First-principles data

When a surface O atom (bonded to H and Si, and to Al of the adsorbate; donating an H bond to O; level with the adsorbate-free surface's top heavy atom) beside intact adsorbed Al(iPr)3 on SiO2(101) (α-cristobalite, single SiOH: 4.9 nm⁻²) (coverage 0.61 per nm²) is calculated with PBEsol ΔSCF on r2SCAN+rVV10 geometries (remark: its lab check passed, but had no case like this), the O 1s core-level binding energy (CLBE, from the surface's pre-adsorption vacuum level, aligned to one measured peak) is 539.17 eV and the O 1s binding energy shift relative to the substrate peak is 1.23 eV. We ran PBEsol ΔSCF on r2SCAN+rVV10 geometries on a surface O atom (bonded to 3 Hf, and to W of the adsorbate; 1.0 Å below the adsorbate-free surface's top heavy atom) beside the adsorbed product of the step O-H* + WCl5 → O-WCl4* + HCl on hydroxylated monoclinic HfO2(-111), with 2.3 terminal OH and 2.3 bridging OH per nm² (coverage 0.76 per nm²) (remark: its lab check passed, but had no case like this; the product may have lower forms) and found that its O 1s core-level binding energy (CLBE, from the surface's pre-adsorption vacuum level, aligned to one measured peak) is 535.86 eV and its O 1s binding energy shift relative to the substrate peak is 0.51 eV.